With r2SCAN meta-GGA, we obtain for TaTi3C3Sb2 [P2_1/m, No. 11] a bulk modulus K of 71 GPa.
Calculations on Mg7Zn2As2Te6 [P-4m2] with r²SCAN+rVV10 yield an enthalpy of formation of -0.80 eV atom⁻¹.
Calculations on AlGaSiO5 [Pnma, No. 62] (ion: H, by: interstitial, directions: 1) with a search for hops corrected in HSE06 (with a learned potential, which alone relaxed some or all structures) yield a lowest barrier to long-range interstitial H migration with the HSE06 hybrid functional of 0.22 eV.
Calculations on Ba4Li3CsAs3 [P-6m2, No. 187] with r²SCAN+rVV10 (remark: the magnetic order is undecided) yield a largest atomic magnetic moment of 0.13 μB, a saturation magnetisation μ_0M_s of 0.05 T and an abs((N_↑ − N_↓)/(N_↑ + N_↓)) at E_F of 35 %.
Calculations on CaBaH4 [P2_1/m, No. 11] with a fit to the RPA's screening (on r²SCAN's bands) yield a screening wave vector of 1.22 Å⁻¹.
Calculations on SnZr2Si3 [Cmcm, No. 63] with r2SCAN meta-GGA yield a mass density of 5.72 g/cc, an energy relative to the most stable decomposition products of 111 meV atom⁻¹, a cohesion energy of 5.31 eV atom⁻¹ and a total density of states (TDOS) at E_F of 0.38 per eV per atom.
Calculations on Sc5GeTa18S36 [P321] with r²SCAN+rVV10 yield a net magnetic moment μ of 0.00 μ_B/atom.
With HSE06, as a correction to r²SCAN+rVV10, we obtain for the (3-1-21) face of MoB6O12 [R-3, No. 148] (remark: a learned potential puts a cut that couldn't be used 0.11 J/m² lower) an ionization energy I from DFT-HSE06 of 8.95 eV and an E_vac − E_CBM (HSE06, most stable face) of 4.89 eV.